Calculated properties

rhombohedral Sn₆Au₅Ni in R3̄ was studied in r2SCAN meta-GGA, where its ΔE_f equals -0.13 eV per atom. Within rVV10, triclinic TiBr₂Cl in P1 is found to have a compression modulus of 22 GPa. Within HSE06 hybrid DFT, tetragonal TiBaN₂ in I4̄2d is found to have a theoretical band gap of 2.73 eV. Within HSE06 hybrid DFT, Sc2PdRh in P4/mmm is found to have a mean atomic volume of 17.2 Å3/atom. Within DFT-LDA, cubic NbGaO₄ in F4̄3m is found to have a theoretical band gap of 4.96 eV. 3R-MoTe₂ in R3m was studied in rVV10, where its theoretical band gap equals 0.71 eV. As measured, MoTe2 (2H) has a band gap of 1.0 eV (bulk, approximate value). Sc2Cu3In2 in R-3m was studied in r2SCAN meta-GGA, where its ρ equals 6.616 g/cm³, its mean NN distance equals 2.716 Å, its unit-cell edge length a equals 4.526 Å, its c-axis lattice parameter equals 21.65 Å and its average Cu-site bond length (first coordination sphere) equals 2.886 Å. AuCd-type IrMo (uniaxially strained by -1% along [001]) was studied in r2SCAN meta-GGA, where its density of states N(E) averaged over approximately E_F ± 0.2 eV equals 0.647 states/eV per atom, its mean Fermi velocity ⟨v_F⟩ equals 6.002 10⁵ m/s, its strain energy E_s equals 2.405 meV per atom and its axial stress under uniaxial loading (tensile positive) equals -5.124 GPa. trigonal Zr₂SnS₃Se₃ in P3m1 was studied in HSE06+D3(BJ), where its mean atomic volume equals 22.8 Å3/atom. Within HSE06 hybrid DFT, tetragonal ordered Ba₀.₂₅Ca₀.₇₅S in P4/mmm (at 2 GPa) is found to have a mean atomic volume of 25.1 Å3/atom. Within DFT (PBEsol), AgPbF6 in P-1 (remark: without LO-TO splitting) is found to have an ω_max(Γ) of 498 cm^-1. Within DFT (PBEsol), tetragonal Pt₄Zr₃P₄ in I4̄2m is found to have a ΔE_f of -0.81 eV per atom.